Ni (Fm-3m, cubic), substitutional Sb, 1 out of 27 / TM (remark: doubtful) / net spin moment of the cell: 14.48 μB
alpha-PbO2-type MgF₂, Bi atom occupying a Mg lattice site, 1 out of 8 / PBEsol+SOC (remark: doubtful: the moment doesn't fit the electron count, so bands are partly filled on this k-mesh) / net spin moment of the cell: 0.696 μB / largest spin moment on one atom: 0.298 μB / largest orbital moment on one atom, in size: 0.233 μB
Bi1 Li4 Rb2 Sb1 (Pmm2, orthorhombic), neutral Rb vacancy defect (site 2 of 2), supercell size: 32 atoms / LDA (remark: doubtful) / net spin moment of the cell: 0.000 μB / largest spin moment on one atom: 0.000 μB
O7 Ta1 Y3 (Cmcm, orthorhombic), Hf atom occupying an Y lattice site (8-fold site), 1 out of 12 / PBEsol / net spin moment of the cell: 1 μB / largest spin moment on one atom: 0.253 μB
two-layer pseudowollastonite (CaSiO₃), Ag atom occupying a Ca lattice site (site 2 of 2), 1 out of 6 / r2SCAN+rVV10 / net spin moment of the cell: 1 μB / largest spin moment on one atom: 0.517 μB
Cs4ZnAs2 (R-3m), neutral Cs vacancy (4-fold site), 28-atom cell / rMS-RPBEl (remark: doubtful: the moment doesn't fit the electron count, so bands are partly filled on this k-mesh) / net spin moment of the cell: 0.889 μB / largest spin moment on one atom: 0.052 μB
O1 Sn1 (Pca2₁, orthorhombic), Cu atom occupying a Sn lattice site, 1 out of 16 / GAM / net spin moment of the cell: 0.948 μB / largest spin moment on one atom: 0.460 μB
As2 Ba2 Mg1 (Ibam, orthorhombic), C atom occupying an As lattice site, 1 out of 12 / PBEsol (remark: doubtful: it relaxed to a cell whose proportions differ from the given one's by over 8%) / net spin moment of the cell: 1 μB / largest spin moment on one atom: 0.487 μB